Calculated properties

[r²SCAN+rVV10] monoclinic AlPS4 [P2_1/c]: elastic constant (C44) = 14.4 GPa, elastic constant (C55) = 21.1 GPa, elastic constant (C66) = 17.6 GPa, elastic constant (C15) = -4.7 GPa, elastic constant (C25) = -5.2 GPa, elastic constant (C35) = -9.1 GPa